At the r²SCAN level, the (110) AgMg2GaS4 surface [I-42m] shows a surface energy σ of 0.59 J/m^2. According to r²SCAN, Na3Pt4Ge4 [I-43m] has a compression modulus of 97 GPa. At the r²SCAN level, the (100) surface of ZrAs [Fm-3m] shows a vacuum work function of 3.75 eV. At the r²SCAN level, SrPd2Tl2 [Pnma] shows a cell volume per atom of 24.5 Å³/atom. According to r²SCAN, ScHf36Si17C18 [P-6m2] has a mass per unit volume of 10.62 g/cm3, an energy relative to competing phases of 140 meV/atom, an E_coh of 7.07 eV/atom and an electronic density of states at the Fermi level N(E_F) of 0.36 per eV per atom. At the r²SCAN level, Zr3Tc [Immm] shows a cell volume per atom of 20.6 Å³/atom. At the the study of adsorption in HSE06 (starting from r²SCAN's structures) level, the (100) HfZr3O surface [Pm-3m] shows a HSE06 adsorption energy of H of -0.96 eV. At the r²SCAN level, the (001) surface of Sc6Cu2O [P21/c] shows a vacuum work function of 3.24 eV. According to r²SCAN+U, a neutral missing Ni atom in Ni4TiGeO8 [F-43m] (Ni-rich) has a defect formation enthalpy ΔH_f of 4.96 eV. At the r²SCAN level, the (107) Co2Pt3 surface [I4/mmm] shows a surface energy σ of 1.86 J/m^2. At the HSE06+D3 level, Bi4GeSe7 [P-3m1] shows a calculated minimum direct energy gap of 0.62 eV, a calculated band gap with SOC of 0.00 eV, a mass per unit volume of 7.70 g/cm3 and an energy relative to competing phases of 11 meV/atom. At the r²SCAN+U+rVV10, without spin-orbit coupling, over all directions level, NbMoO4 [Cmmm] shows an average electron effective mass of 0.80 m_e.